cubic Y2O3, O-site N (N_O) by r²SCAN -> nearest-neighbor N-O distance (charge state +3) 1.28 Å, N displacement from the ideal lattice site, charge state +3 1.08 Å, nearest-neighbor N-O distance (charge state +2) 1.38 Å, N displacement from the ideal lattice site, charge state +2 0.95 Å
ZrO2 (No. 29), N interstitial (N_i) by DD-RSH-CAM -> nearest-neighbor N-O distance (charge state +3) 1.38 Å, nearest-neighbor N-O distance (charge state +1) 1.38 Å, nearest-neighbor N-O distance (charge state 0) 1.31 Å, nearest-neighbor N-O distance (charge state -1) 1.43 Å, nearest-neighbor N-Zr distance (charge state -3) 2.04 Å
quartz-type GeO2, O-site N (N_O) by DD-RSH-CAM (remark: this charge state isn't settled) -> nearest-neighbor N-O distance (charge state +5) 1.04 Å, N displacement from the ideal lattice site, charge state +5 0.99 Å, nearest-neighbor N-O distance (charge state +4) 1.12 Å, N displacement from the ideal lattice site, charge state +4 0.91 Å, nearest-neighbor N-Ge distance (charge state 0) 1.81 Å, N displacement from the ideal lattice site, charge state 0 0.16 Å
Dy2O3 (Ia-3), N on O's site by r²SCAN -> nearest-neighbor N-O distance (charge state +3) 1.28 Å, N displacement from the ideal lattice site, charge state +3 1.07 Å